{"formula": "Pt2Si", "sg": "I4/mmm", "case": "+3.6% shear strain between [110] and [001]", "xc": "MACE-MPA-0 (machine-learned potential)", "remark": "doubtful", "strain energy [meV per atom]": 3.270, "shear stress component [GPa]": 1.857}
{"formula": "trigonal BeZn₂S₂Se", "sg": "P3m1", "xc": "WC", "reciprocal of the direction-averaged inverse hole effective mass [m_e]": 0.350}
{"formula": "orthorhombic BaTl₂Se₄", "sg": "Cccm", "xc": "HSE06 hybrid DFT", "V/N [Å³ per atom]": 33}
{"formula": "orthorhombic Re₂CoSn₃", "sg": "Cmmm", "case": "same cell size and shape as Mn₂CoSn₃", "xc": "r2SCAN meta-GGA", "remark": "doubtful: the cells may be in different spin or electronic states, so their differences needn't come from the stated change", "lowest optical phonon frequency at Γ (imaginary shown as negative) [cm-1]": -44.60}
{"formula": "rhombohedral Ag₂TeI₆", "sg": "R-3", "xc": "PET-OMat-S+D3(BJ) (machine-learned potential)", "polycrystalline shear modulus in the Voigt-Reuss-Hill approximation [GPa]": 8.00, "Young's modulus (Voigt–Reuss–Hill average) [GPa]": 20.87, "C11 [GPa]": 34.10, "C12 [GPa]": 13.07, "C13 [GPa]": 11.92, "C33 [GPa]": 22.48}
{"formula": "tetragonal CsRbCaF₄", "sg": "I4mm", "xc": "PET-MAD-S 1.6 (machine-learned potential)", "ΔEf [eV atom⁻¹]": -3.5}
{"formula": "tetragonal IrNi₂ZnB", "sg": "P4/mmm", "xc": "DFT (PBEsol)", "ΔEf [eV atom⁻¹]": -0.2}
{"formula": "trigonal ordered Sc₀.₅Al₀.₅N", "sg": "P3m1", "case": "P = 5 GPa", "xc": "r2SCAN meta-GGA", "V/N [Å³ per atom]": 12}
{"formula": "L10 IrMn", "case": "uniaxial strain ε = +2.25% along [001]", "xc": "vdW-DF-C09", "DOS within ~0.4 eV of EF [states/eV per atom]": 1.119, "maximum site-projected spin moment [μ_B]": 2.538}
{"formula": "orthorhombic ordered Sn₀.₅Ge₂.₅C", "sg": "Cmm2", "xc": "rVV10", "DOS within ~0.2 eV of EF [states/eV per atom]": 0.225}
{"formula": "Lu3O4Br", "sg": "P4/mmm", "xc": "LDA (VWN)", "theoretical bandgap [eV]": 0.9}
{"formula": "HgP2", "sg": "C2/m", "xc": "rev-vdW-DF2", "DOS within ~0.2 eV of EF [states/eV per atom]": 0.355, "average band velocity magnitude at EF [10⁵ m/s]": 7.484}
{"formula": "Sr2La2NaLiS2Se4", "sg": "Amm2", "xc": "r2SCAN meta-GGA", "relative permittivity εr (electronic contribution, averaged over directions)": 5.385, "polarization-averaged long-wavelength refractive index": 2.321}
{"formula": "hexagonal NbPdGa", "sg": "P-6m2", "xc": "r2SCAN meta-GGA", "resistivity ρ at 300 K [μΩ·cm]": 93}
{"formula": "orthorhombic ZrPbS₃Se", "sg": "Cmc2₁", "xc": "rVV10", "ΔEf [eV atom⁻¹]": -0.9}
{"formula": "Si7Sn", "sg": "I-42m", "xc": "r2SCAN meta-GGA", "ρ [g cm⁻³]": 3.025, "average nearest-neighbor distance [Å]": 2.382, "cell parameter a [Å]": 5.577, "unit-cell edge length c [Å]": 11.13, "mean distance d_avg of the 4 nearest atoms from the Sn site [Å]": 2.560}
{"formula": "Cd3MgS2Se2", "sg": "P3m1", "xc": "r2SCAN meta-GGA", "ρ [g cm⁻³]": 4.578, "average nearest-neighbor distance [Å]": 2.560, "cell parameter a [Å]": 4.221, "unit-cell edge length c [Å]": 13.72, "mean distance d_avg of the 4 nearest atoms from the Mg site [Å]": 2.572}
{"formula": "cubic Ba₂SrSc", "sg": "F-43m", "xc": "HISS+SOC", "DOS within ~0.2 eV of EF [states/eV per atom]": 1.282, "average band velocity magnitude at EF [10⁵ m/s]": 2.187}
{"formula": "YPt3P", "sg": "P4mm", "case": "-1% biaxial strain in the (001) plane", "xc": "HSE06 hybrid DFT", "DOS within ~0.2 eV of EF [states/eV per atom]": 0.308, "strain energy [meV per atom]": 3.600, "average in-plane stress (σxx + σyy)/2 (tensile > 0) [GPa]": -3.260}
{"formula": "tetragonal Li₄OI₂", "sg": "I4/mmm", "case": "same cell size and shape as Li₄OBr₂", "xc": "r2SCAN-L", "theoretical min. direct gap [eV]": 5.035}
{"formula": "SrRuZnH6", "sg": "R3m", "case": "on the lattice of SrRuCdH6", "xc": "OFR2", "theoretical min. direct gap [eV]": 2.409}
{"formula": "tetragonal LiZn₂AlO₄", "sg": "I-42m", "xc": "GW (G₀W₀@HSE06)", "theoretical bandgap [eV]": 5.3}
{"formula": "InAl6P6As", "sg": "R3m", "case": "on the lattice of GaAl6P6As", "xc": "revPBE0", "remark": "without LO-TO splitting", "highest optical phonon frequency at Γ [cm-1]": 502}
{"formula": "Cu2Al2S3Te", "sg": "C2", "xc": "mBJ", "average electron effective mass [m_e]": 0.32}
{"formula": "NbW3", "sg": "Immm", "case": "at 8 GPa", "xc": "BLYP", "lowest optical phonon frequency at Γ (imaginary shown as negative) [cm-1]": 135.9}
{"formula": "hexagonal YHAt₂", "sg": "P6₃/mmc", "xc": "DSH", "theoretical min. direct gap [eV]": 4.111}
{"formula": "Al2Ga2P2AsSb", "sg": "Pmm2", "xc": "PBEsol+D3(BJ)-ATM+SOC", "remark": "doubtful", "average electron effective mass [m_e]": 0.28}
{"formula": "Sr2RuAgSi2", "sg": "P-4m2", "xc": "PBEsol+DMFT", "long-time d-shell moment in the paramagnet (maximum over sites) [μ_B]": 0.124, "largest instantaneous d-shell moment m_inst [μ_B]": 1.428, "quasiparticle mass renormalization": 1.061}
{"formula": "orthorhombic KHg₂AlS₄", "sg": "I222", "xc": "DFT (PBEsol)", "θD from the mean sound velocity [K]": 178.7}
{"formula": "Tl3FBr2", "sg": "Immm", "xc": "LDA (VWN)", "average electron effective mass [m_e]": 0.31}
{"formula": "Lu2NiZnSi2", "sg": "Pmm2", "xc": "r2SCAN meta-GGA", "ρ [g cm⁻³]": 8.393, "average nearest-neighbor distance [Å]": 2.497, "cell parameter a [Å]": 3.715, "cell parameter along the b axis [Å]": 4.033, "unit-cell edge length c [Å]": 7.000, "mean distance d_avg of the 12 nearest atoms from the Lu site [Å]": 2.981}
{"formula": "tetragonal LaCuSi", "sg": "I-4m2", "xc": "vdW-DF2", "ΔEf [eV atom⁻¹]": -0.5}